Simulation summary

compound	space group	method	density of electronic states g(E) within roughly 0.4 eV on either side of the Fermi level [states/eV per atom]
Sr2ZnCd3Ge2Si2	C2	SOGGA	0.297